Calculated properties

formula & space group & theory & ΔE_f [eV per atom] \\
\hline
TaNb₂Mo₄W₄ & C2/m, #12 & DFT (PBEsol) & -0.09 \\